DFT results

With BEEF-vdW, we obtain for the point defect Si_{Pd} (site 2 of 2) in TiAl3-type Pd₃In (I4/mmm) (substituted fraction x = 1/24) (remark: doubtful: it includes the strain energy of another functional's geometry) a substitution energy of 0.51 eV.